wz-GaN with a cation-site Y concentration of 41.7%, zero pressure, single Ga28Y20N48 SQS realization, uniform (no nucleation or domain walls) switching through the layered hexagonal structure | r2SCAN+rVV10 | volume per cation site (at the transition state): 27.19 Å³ | c/a ratio (at the transition state): 1.326 | calculated band gap (at the transition state): 1.6 eV
isolated slab with 6 metal-atom layers built from bulk ferroelectric Pca21 HfO2 in the (001) orientation, polar axis ∥ c, H2O coverage of 4 per 26 Å² cell on each face, face signs from as-cut P | r2SCAN+rVV10 (remark: not checked against measurements; the film left that phase as it relaxed, and what it became depends on the search) | mean bond length of O bound to 3 cations (at the polarization's positive face): 2.07 Å | mean Bader charge of O bound to 3 cations (at the polarization's positive face): -1.29 e | mean bond length of OH bound to 2 cations (at the polarization's positive face): 2.17 Å | mean Bader charge of OH bound to 2 cations (at the polarization's positive face): -0.69 e | mean Bader charge of H2O bound to no cations (at the polarization's positive face): -0.01 e